With HSE06-D3(BJ)//r2SCAN+rVV10, we obtain for the reaction Hf(CF3COO)* + 3 F* → Hf vacancy + HfF3(CF3COO)(g) at a top Hf atom (originally bonded to 6 F; already out on the surface, 6.3 Å from its lattice site) on surface-fluorinated monoclinic HfO2(-111) (F coverage: 18.3 atoms/nm²) (for a reconstructed variant of the surface, lateral cell area 1.31 nm²) (remark: not checked against measurements; the surface has many rebuilt forms, and lower ones may exist; the surface is metastable, as it has a lower form) a ΔE_des of the etch product of 3.01 eV.

With RPBE//r2SCAN+rVV10, we obtain for the reaction Hf(CH3COO)4* → Hf vacancy + Hf(CH3COO)4(g) at a top Hf atom (originally bonded to 6 F) on HfF4(100) (1.52 nm² cell) (remark: not checked against measurements; a state may be metastable) a ΔE_des of the etch product of -0.56 eV.